DFT results

PBE predicts that the (110) CoAg2Cu surface (space group P4mm, no. 99) (thickness t = 7.7 Å) has a N(E) within ~0.2 eV of EF of 0.704 states/eV per atom, a spin polarization ratio near the Fermi energy of -62.09 % and a highest spin moment of any atom of 1.733 μ_B.

PBE predicts that the (10-11) Fe3Ni2 surface (space group R-3m, no. 166) (thickness t = 9.9 Å) has a N(E) within ~0.2 eV of EF of 1.178 states/eV per atom, a spin polarization ratio near the Fermi energy of -73.45 % and a highest spin moment of any atom of 2.843 μ_B.

PBE predicts that a two-dimensional structure of In3Te4 (space group R-3m, no. 166) (2-layer) has a N(E) within ~0.2 eV of EF of 0.220 states/eV per atom.

PBE+D3(BJ) predicts that a sheet of Fe2SeTe (space group P4/nmm) (3 layers) has a N(E) within ~0.2 eV of EF of 0.634 states/eV per atom, a spin polarization ratio near the Fermi energy of 18.35 % and a highest spin moment of any atom of 1.851 μ_B.